Simulation summary

Compound & Theory & Remark & Reversible work per unit area to separate the interface into two free surfaces [J m-2] & W_adh (upper limit 2 × metal surface energy) [J m-2] & Angle of contact [degrees] \\
\hline
Ca (001) on CaWO₄ (112) (scheelite structure) & r2SCAN+rVV10 & this method failed its lab check & 1.20 & 1.10 & 0 \\